DFT results

Task: estimate the RPBE result for face-centered cubic Ru.
Answer: B<sub>0</sub> 289 GPa
When Ru (P63/mmc) is measured, the bulk modulus is 320.8 GPa (300 K).